orthorhombic niobium indium carbide Nb4InC2 (Cmcm, No. 63) by r2SCAN → superconducting gap variation across the Fermi surface (r2SCAN, SOC-corrected where applicable) 50 %, intrinsic London penetration depth from r²SCAN, with any correction for spin-orbit coupling 76 nm, ξ_0 (clean limit, r2SCAN + any SOC correction) 132 nm, λ⟨ω²⟩ (r2SCAN, with any SOC correction) 524 meV², ω_log (r2SCAN, with any SOC correction) 20.8 meV
tetragonal molybdenum boride Mo3B2 (P4/mbm, No. 127) by r2SCAN → superconducting gap variation across the Fermi surface (r2SCAN, SOC-corrected where applicable) 24 %, London magnetic penetration depth of the defect-free crystal 44 nm, ξ_0 (clean limit, r2SCAN + any SOC correction) 67 nm, λ⟨ω²⟩ (r2SCAN, with any SOC correction) 738 meV², ω_log (r2SCAN, with any SOC correction) 26.5 meV
AlB2-type YB2 by r2SCAN → superconducting gap variation across the Fermi surface (r2SCAN, SOC-corrected where applicable) 76 %, intrinsic London penetration depth from r²SCAN, with any correction for spin-orbit coupling 45 nm, ξ_0 (clean limit, r2SCAN + any SOC correction) 739 nm, λ⟨ω²⟩ (r2SCAN, with any SOC correction) 1009 meV², ω_log (r2SCAN, with any SOC correction) 39.2 meV
cubic lanthanum zirconium oxide La3ZrO (Pm-3m, No. 221) by r2SCAN → superconducting gap variation across the Fermi surface (r2SCAN, SOC-corrected where applicable) 56 %, intrinsic London penetration depth from r²SCAN, with any correction for spin-orbit coupling 66 nm, ξ_0 (clean limit, r2SCAN + any SOC correction) 119 nm, λ⟨ω²⟩ (r2SCAN, with any SOC correction) 94 meV², ω_log (r2SCAN, with any SOC correction) 9.9 meV, thermodynamic critical magnetic field at 0 K 32 mT
tetragonal MgTiNi intermetallic (P4/nmm, No. 129) by r2SCAN → superconducting gap variation across the Fermi surface (r2SCAN, SOC-corrected where applicable) 64 %, intrinsic London penetration depth from r²SCAN, with any correction for spin-orbit coupling 58 nm, ξ_0 (clean limit, r2SCAN + any SOC correction) 158 nm, λ⟨ω²⟩ (r2SCAN, with any SOC correction) 253 meV², ω_log (r2SCAN, with any SOC correction) 17.0 meV, thermodynamic critical magnetic field at 0 K 28 mT
B1 ScS by r2SCAN → superconducting gap variation across the Fermi surface (r2SCAN, SOC-corrected where applicable) 54 %, intrinsic London penetration depth from r²SCAN, with any correction for spin-orbit coupling 40 nm, ξ_0 (clean limit, r2SCAN + any SOC correction) 62 nm, λ⟨ω²⟩ (r2SCAN, with any SOC correction) 327 meV², ω_log (r2SCAN, with any SOC correction) 16.0 meV
orthorhombic strontium nickel silicide Sr2Ni3Si2 (Pmma, No. 51) by r2SCAN → superconducting gap variation across the Fermi surface (r2SCAN, SOC-corrected where applicable) 82 %, intrinsic London penetration depth from r²SCAN, with any correction for spin-orbit coupling 87 nm, ξ_0 (clean limit, r2SCAN + any SOC correction) 227 nm, electron–phonon coupling constant times mean square phonon energy 190 meV², ω_log (r2SCAN, with any SOC correction) 15.3 meV
orthorhombic lanthanum palladium oxide LaPdO3 (Pnma, No. 62) by r2SCAN → superconducting gap variation across the Fermi surface (r2SCAN, SOC-corrected where applicable) 55 %, intrinsic London penetration depth from r²SCAN, with any correction for spin-orbit coupling 83 nm, ξ_0 (clean limit, r2SCAN + any SOC correction) 30 nm, electron–phonon coupling constant times mean square phonon energy 769 meV², ω_log (r2SCAN, with any SOC correction) 14.7 meV
trigonal titanium oxide Ti6O (P-31c, No. 163) by r2SCAN → superconducting gap variation across the Fermi surface (r2SCAN, SOC-corrected where applicable) 122 %, intrinsic London penetration depth from r²SCAN, with any correction for spin-orbit coupling 110 nm, ξ_0 (clean limit, r2SCAN + any SOC correction) 228 nm, λ⟨ω²⟩ (r2SCAN, with any SOC correction) 236 meV², logarithmic average phonon frequency ω_log 16.4 meV
orthorhombic Ti2BN (Cmcm, No. 63) by r2SCAN → superconducting gap variation across the Fermi surface (r2SCAN, SOC-corrected where applicable) 251 %, intrinsic London penetration depth from r²SCAN, with any correction for spin-orbit coupling 61 nm, ξ_0 (clean limit, r2SCAN + any SOC correction) 1173 nm, λ⟨ω²⟩ (r2SCAN, with any SOC correction) 760 meV², ω_log (r2SCAN, with any SOC correction) 34.9 meV, depairing current density J_d of the defect-free crystal 2.29 MA/cm²
AlTi3N4 (Pm-3m) by r2SCAN → superconducting gap variation across the Fermi surface (r2SCAN, SOC-corrected where applicable) 96 %, intrinsic London penetration depth from r²SCAN, with any correction for spin-orbit coupling 39 nm, ξ_0 (clean limit, r2SCAN + any SOC correction) 52 nm, λ⟨ω²⟩ (r2SCAN, with any SOC correction) 1119 meV², logarithmic average phonon frequency ω_log 30.6 meV
Zr6Ti12O (R-3m) by r2SCAN → superconducting gap variation across the Fermi surface (r2SCAN, SOC-corrected where applicable) 35 %, intrinsic London penetration depth from r²SCAN, with any correction for spin-orbit coupling 100 nm, ξ_0 (clean limit, r2SCAN + any SOC correction) 63 nm, λ⟨ω²⟩ (r2SCAN, with any SOC correction) 219 meV², logarithmic average phonon frequency ω_log 14.9 meV
orthorhombic scandium nickel gallium silicide Sc2NiGaSi5 (Amm2, No. 38) by r2SCAN → superconducting gap variation across the Fermi surface (r2SCAN, SOC-corrected where applicable) 70 %, London magnetic penetration depth of the defect-free crystal 55 nm, ξ_0 (clean limit, r2SCAN + any SOC correction) 263 nm, λ⟨ω²⟩ (r2SCAN, with any SOC correction) 346 meV², ω_log (r2SCAN, with any SOC correction) 21.3 meV
orthorhombic CaRu2SiC (Cmcm, No. 63) by r2SCAN → superconducting gap variation across the Fermi surface (r2SCAN, SOC-corrected where applicable) 74 %, intrinsic London penetration depth from r²SCAN, with any correction for spin-orbit coupling 72 nm, ξ_0 (clean limit, r2SCAN + any SOC correction) 31 nm, λ⟨ω²⟩ (r2SCAN, with any SOC correction) 689 meV², ω_log (r2SCAN, with any SOC correction) 18.5 meV, depairing current density J_d of the defect-free crystal 63 MA/cm²
orthorhombic zirconium zinc nitride Zr3ZnN (Cmcm, No. 63) by r2SCAN → superconducting gap variation across the Fermi surface (r2SCAN, SOC-corrected where applicable) 62 %, intrinsic London penetration depth from r²SCAN, with any correction for spin-orbit coupling 74 nm, ξ_0 (clean limit, r2SCAN + any SOC correction) 190 nm, λ⟨ω²⟩ (r2SCAN, with any SOC correction) 254 meV², logarithmic average phonon frequency ω_log 16.9 meV
monoclinic In4Se3S2 (C2/m, No. 12) by r2SCAN → superconducting gap variation across the Fermi surface (r2SCAN, SOC-corrected where applicable) 46 %, intrinsic London penetration depth from r²SCAN, with any correction for spin-orbit coupling 65 nm, ξ_0 (clean limit, r2SCAN + any SOC correction) 676 nm, λ⟨ω²⟩ (r2SCAN, with any SOC correction) 121 meV², ω_log (r2SCAN, with any SOC correction) 12.3 meV
tetragonal Ti4Ga5 intermetallic (I4/mmm, No. 139) by r2SCAN → superconducting gap variation across the Fermi surface (r2SCAN, SOC-corrected where applicable) 89 %, London magnetic penetration depth of the defect-free crystal 76 nm, ξ_0 (clean limit, r2SCAN + any SOC correction) 164 nm, λ⟨ω²⟩ (r2SCAN, with any SOC correction) 251 meV², ω_log (r2SCAN, with any SOC correction) 18.5 meV
tetragonal scandium titanium nitride Sc4TiN5 (I4/mmm, No. 139) by r2SCAN → superconducting gap variation across the Fermi surface (r2SCAN, SOC-corrected where applicable) 352 %, intrinsic London penetration depth from r²SCAN, with any correction for spin-orbit coupling 65 nm, ξ_0 (clean limit, r2SCAN + any SOC correction) 1002 nm, λ⟨ω²⟩ (r2SCAN, with any SOC correction) 732 meV², ω_log (r2SCAN, with any SOC correction) 34.4 meV
tetragonal Y5SeS4 (I4/m, No. 87) by r2SCAN → superconducting gap variation across the Fermi surface (r2SCAN, SOC-corrected where applicable) 69 %, intrinsic London penetration depth from r²SCAN, with any correction for spin-orbit coupling 45 nm, ξ_0 (clean limit, r2SCAN + any SOC correction) 139 nm, λ⟨ω²⟩ (r2SCAN, with any SOC correction) 200 meV², ω_log (r2SCAN, with any SOC correction) 13.1 meV
rhombohedral scandium indium nitride Sc2In2N (R-3m, No. 166) by r2SCAN → superconducting gap variation across the Fermi surface (r2SCAN, SOC-corrected where applicable) 98 %, intrinsic London penetration depth from r²SCAN, with any correction for spin-orbit coupling 47 nm, ξ_0 (clean limit, r2SCAN + any SOC correction) 670 nm, λ⟨ω²⟩ (r2SCAN, with any SOC correction) 373 meV², logarithmic average phonon frequency ω_log 17.4 meV
tetragonal zirconium titanium nitride Zr4TiN5 (I4/m, No. 87) by r2SCAN → superconducting gap variation across the Fermi surface (r2SCAN, SOC-corrected where applicable) 43 %, intrinsic London penetration depth from r²SCAN, with any correction for spin-orbit coupling 37 nm, ξ_0 (clean limit, r2SCAN + any SOC correction) 35 nm, λ⟨ω²⟩ (r2SCAN, with any SOC correction) 1161 meV², ω_log (r2SCAN, with any SOC correction) 24.2 meV, depairing current density J_d of the defect-free crystal 216 MA/cm²
hexagonal titanium aluminum germanide Ti6AlGe (P-6m2, No. 187) by r2SCAN → superconducting gap variation across the Fermi surface (r2SCAN, SOC-corrected where applicable) 65 %, intrinsic London penetration depth from r²SCAN, with any correction for spin-orbit coupling 97 nm, ξ_0 (clean limit, r2SCAN + any SOC correction) 221 nm, λ⟨ω²⟩ (r2SCAN, with any SOC correction) 264 meV², ω_log (r2SCAN, with any SOC correction) 20.5 meV
tetragonal scandium titanium nitride Sc2TiN3 (I4/mmm, No. 139) by r2SCAN → superconducting gap variation across the Fermi surface (r2SCAN, SOC-corrected where applicable) 319 %, intrinsic London penetration depth from r²SCAN, with any correction for spin-orbit coupling 47 nm, ξ_0 (clean limit, r2SCAN + any SOC correction) 506 nm, λ⟨ω²⟩ (r2SCAN, with any SOC correction) 841 meV², ω_log (r2SCAN, with any SOC correction) 34.7 meV, thermodynamic critical magnetic field at 0 K 11 mT
orthorhombic zirconium zinc oxide Zr3ZnO (Cmcm, No. 63) by r2SCAN → superconducting gap variation across the Fermi surface (r2SCAN, SOC-corrected where applicable) 30 %, intrinsic London penetration depth from r²SCAN, with any correction for spin-orbit coupling 70 nm, ξ_0 (clean limit, r2SCAN + any SOC correction) 249 nm, λ⟨ω²⟩ (r2SCAN, with any SOC correction) 229 meV², ω_log (r2SCAN, with any SOC correction) 17.4 meV